{"formula": "C", "sg": "P63/mmc", "case": "graphitic structure, in shear on (0001) along [1-100], other stresses relaxed", "xc": "r²SCAN+rVV10", "remark": "past the peak, where the crystal may have given way", "bond length d of the most stretched C–C pair at a shear strain of 7% [Å]": 1.417}